Formula	Symmetry	Method	Result
MgCdSSe	P3m1	GGA-PBE	softest optical mode frequency at q = 0 (negative if unstable) 58.19 cm⁻¹; one-third of the trace of the high-frequency dielectric tensor 5.452; long-wavelength refractive index n∞ averaged over polarisation directions 2.335
antiperovskite Sr₃SnO	Pm3̄m	PET-MAD-S 1.6 (machine-learned potential)	softest optical mode frequency at q = 0 (negative if unstable) 88.55 cm⁻¹